r2SCAN+rVV10 run on clean GaN(11-20) surface, reaction Be (adatom) + Ga (top layer) → Be (top layer) + Ga (adatom) (incorporation of an adatom), cell cross-section 1.14 nm² parallel to the surface (remark: not checked against measurements) finished: incorporation energy (negative if favourable) = -1.82 eV
rev-vdW-DF2//r2SCAN+rVV10 run on clean Si(001)-2×1, reaction Ge (adatom) + Si (top layer) → Ge (top layer) + Si (adatom) (incorporation of an adatom), 2.36 nm² cell (remark: not checked against measurements) finished: incorporation energy (negative if favourable) = 0.05 eV
RPBE//r2SCAN+rVV10 run on clean Si(001)-2×1, with its top layer of As, reaction Al (adatom) + As (top layer) → Al (top layer) + As (adatom) (incorporation of an adatom), 2.36 nm² cell (remark: not checked against measurements) finished: incorporation energy (negative if favourable) = 0.12 eV
ωB97M-V//r2SCAN+rVV10 run on clean AlN(11-20) surface, reaction Mg (adatom) + Al (top layer) → Mg (top layer) + Al (adatom) (incorporation of an adatom), cell cross-section 1.07 nm² parallel to the surface (remark: not checked against measurements) finished: incorporation energy (negative if favourable) = 0.54 eV